DFT results

stishovite (silicon dioxide), (110) face, 9.0 Å thin film by DFT-PBE → mean nearest-neighbor separation 1.746 angstrom, slab thickness between the outermost nuclei 8.321 angstrom, smallest interatomic separation 1.683 angstrom
Rb2PtI6 [Fm-3m], (111) surface, 12.9 Å film by DFT (r2SCAN) → mean nearest-neighbor separation 2.959 angstrom, slab thickness between the outermost nuclei 9.682 angstrom, smallest interatomic separation 2.693 angstrom
PtNiGeSi(100) surface [Pmn2$_1$, no. 31], 7.1 Å thin film by DFT-PBE → mean nearest-neighbor separation 2.355 angstrom, slab thickness between the outermost nuclei 5.496 angstrom, smallest interatomic separation 2.273 angstrom
InAlP$_2$(11$\bar{2}$0) surface [R3m, no. 160], 4.0 Å thin film by DFT (r2SCAN) → mean nearest-neighbor separation 2.365 angstrom, slab thickness between the outermost nuclei 2.704 angstrom, smallest interatomic separation 2.283 angstrom
InAlPAs(11$\bar{2}$0) surface [R3m, no. 160], 10.1 Å thin film by DFT (LDA) → mean nearest-neighbor separation 2.415 angstrom, slab thickness between the outermost nuclei 8.954 angstrom, smallest interatomic separation 2.330 angstrom
RuIrCo(11$\bar{2}$0) surface [P3m1, no. 156], 5.3 Å thin film by DFT (LDA) → mean nearest-neighbor separation 2.394 angstrom, slab thickness between the outermost nuclei 3.679 angstrom, smallest interatomic separation 2.345 angstrom
AlVC$_2$(10$\bar{1}$0) surface [P6$_3$mc, no. 186], 5.7 Å thin film by DFT-PBEsol → mean nearest-neighbor separation 1.949 angstrom, slab thickness between the outermost nuclei 4.723 angstrom, smallest interatomic separation 1.888 angstrom
Bi$_4$S$_3$Se$_3$ [C2/m, no. 12], sheet, layer number N = 1 by PBE+D3(BJ) → mean nearest-neighbor separation 2.804 angstrom, thickness d from the bottommost to the topmost atom 7.120 angstrom, a-axis lattice constant 4.055 angstrom, cell parameter along the b axis 7.015 angstrom
TiMo [Cmmm], (010) surface, 13.9 Å film by DFT-PBEsol → mean nearest-neighbor separation 2.641 angstrom, slab thickness between the outermost nuclei 11.54 angstrom, smallest interatomic separation 2.639 angstrom
PdNiSi(10$\bar{1}$0) surface [P$\bar{6}$2m, no. 189], 10.6 Å thin film by DFT-PBE → mean nearest-neighbor separation 2.351 angstrom, slab thickness between the outermost nuclei 9.288 angstrom, smallest interatomic separation 2.282 angstrom
WMo(100) surface [Cmmm, no. 65], 11.1 Å thin film by DFT-PBE → mean nearest-neighbor separation 2.686 angstrom, slab thickness between the outermost nuclei 9.224 angstrom, smallest interatomic separation 2.638 angstrom
VSi(010) surface [Amm2, no. 38], 9.0 Å thin film by DFT-PBE → mean nearest-neighbor separation 2.476 angstrom, slab thickness between the outermost nuclei 7.395 angstrom, smallest interatomic separation 2.445 angstrom
Na$_3$LiS$_4$(11$\bar{2}$0) surface [P$\bar{6}$m2, no. 187], 6.5 Å thin film by DFT-PBEsol → mean nearest-neighbor separation 2.401 angstrom, slab thickness between the outermost nuclei 4.511 angstrom, smallest interatomic separation 2.149 angstrom
Ni$_3$Sn$_4$(001) surface [C2/m, no. 12], 5.1 Å thin film by DFT-PBE → mean nearest-neighbor separation 2.558 angstrom, slab thickness between the outermost nuclei 3.027 angstrom, smallest interatomic separation 2.534 angstrom
magnesia(110) surface, 10.4 Å thin film by DFT-PBEsol → mean nearest-neighbor separation 2.051 angstrom, slab thickness between the outermost nuclei 8.850 angstrom, smallest interatomic separation 2.007 angstrom
MoSeTe [C2/m, no. 12], sheet, 2-layer stack by rev-vdW-DF2 → mean nearest-neighbor separation 2.601 angstrom, thickness d from the bottommost to the topmost atom 10.57 angstrom, mean interlayer d-spacing 6.897 angstrom
CsCl-type LuAu(110) surface, 20.0 Å thin film by DFT-PBE → mean nearest-neighbor separation 3.020 angstrom, slab thickness between the outermost nuclei 17.48 angstrom, smallest interatomic separation 2.942 angstrom
Zr3N2 [R-3c], (0001) surface, 5.2 Å film by DFT-PBE → mean nearest-neighbor separation 2.110 angstrom, slab thickness between the outermost nuclei 4.314 angstrom, smallest interatomic separation 2.068 angstrom
HfSnTeSSe$_2$, sheet by DFT-PBE → mean nearest-neighbor separation 2.661 angstrom, thickness d from the bottommost to the topmost atom 3.550 angstrom, a-axis lattice constant 7.669 angstrom, cell parameter along the b axis 7.678 angstrom, average distance from S to its 3 nearest neighbors 2.597 angstrom, average distance from Te to its 3 nearest neighbors 2.982 angstrom
InGaSe3 [R3m], sheet, 1 layer by PBE+D3(BJ) → mean nearest-neighbor separation 2.508 angstrom, thickness d from the bottommost to the topmost atom 6.541 angstrom, a-axis lattice constant 3.932 angstrom
aluminium monoselenide [C2/m, no. 12], sheet, 4-layer stack by r²SCAN+D3(BJ) → mean nearest-neighbor separation 2.449 angstrom, thickness d from the bottommost to the topmost atom 19.69 angstrom
ScAlN2 [Cm], (010) surface, 15.2 Å film by DFT (r2SCAN) → mean nearest-neighbor separation 1.913 angstrom, slab thickness between the outermost nuclei 13.71 angstrom, smallest interatomic separation 1.802 angstrom
Cd$_5$S$_2$SeTe$_2$(11$\bar{2}$0) surface [R3m, no. 160], 4.3 Å thin film by DFT-PBEsol → mean nearest-neighbor separation 2.538 angstrom, slab thickness between the outermost nuclei 3.096 angstrom, smallest interatomic separation 2.451 angstrom
Rb2OsBr6 [Fm-3m], (111) surface, 6.0 Å film by DFT-PBEsol → mean nearest-neighbor separation 2.702 angstrom, slab thickness between the outermost nuclei 2.880 angstrom, smallest interatomic separation 2.480 angstrom